According to MACE-MPA-0 (machine-learned potential), Cd4SSe2Te (R3m) (biaxial ε∥ = +2%, (10-10) plane) has a lowest optical phonon at the zone centre (negative if imaginary) of 26.59 cm⁻¹.
At the PBEsol level, Zr2AgAuZn2 (P-6m2) (at 2.5 GPa) shows a lowest optical phonon at the zone centre (negative if imaginary) of 86.35 cm⁻¹.
At the PET-MAD-S 1.6 (machine-learned potential) level, CsNaLi2Se2 (P4mm) shows a lowest optical phonon at the zone centre (negative if imaginary) of 62.52 cm⁻¹, a mean lattice thermal conductivity at 300 K of 0.854 W/(m K), a lattice thermal conductivity across the c axis at 300 K of 1.101 W/(m K), a lattice thermal conductivity along the c axis at 300 K of 0.360 W/(m K) and a mean lattice thermal conductivity at 300 K with a single isotope of each element of 0.860 W/(m K).
According to r2SCAN, Mg2Si (Fm-3m) (+2% biaxial strain in the (111) plane) has a lowest optical phonon at the zone centre (negative if imaginary) of 253.3 cm⁻¹.
According to PBEsol, Mg4RbSr (F-43m) has a lowest optical phonon at the zone centre (negative if imaginary) of 90.90 cm⁻¹, an electron-phonon coupling constant λ of 0.421 and an electrons' mean free path at 300 K of 6.394 nm.
At the PET-MAD-S 1.6 (machine-learned potential) level, Cu2Sn2Sr (C2/m) (uniaxial strain ε = -1% along [001]) shows a lowest optical phonon at the zone centre (negative if imaginary) of 73.84 cm⁻¹.
At the HSE06+D3 level, zirconium trisulfide (ZrS3) (P2_1/m) (uniaxially strained by +2% along [100], zero transverse strain) shows a lowest optical phonon at the zone centre (negative if imaginary) of 76.22 cm⁻¹.
According to PET-OMat-S+D3(BJ) (machine-learned potential), Cd3MgO8Pb2 (R-3m) has a lowest optical phonon at the zone centre (negative if imaginary) of 67.99 cm⁻¹.
According to HSE06+D3, beta-indium monoselenide (P6_3/mmc) (uniaxial strain ε = +1% along [11-20]) has a lowest optical phonon at the zone centre (negative if imaginary) of 10.23 cm⁻¹.
According to HSE06, kotulskite (palladium monotelluride) (P6_3/mmc) has a lowest optical phonon at the zone centre (negative if imaginary) of 77.63 cm⁻¹.
At the r2SCAN level, In4AlP5 (Imm2) shows a lowest optical phonon at the zone centre (negative if imaginary) of 58.36 cm⁻¹, a mean lattice thermal conductivity at 300 K of 28.10 W/(m K) and a mean lattice thermal conductivity at 300 K with a single isotope of each element of 28.20 W/(m K).
According to r2SCAN, NiO2Pd (R-3m) (biaxial ε∥ = -1%, (0001) plane) has a lowest optical phonon at the zone centre (negative if imaginary) of 146.4 cm⁻¹.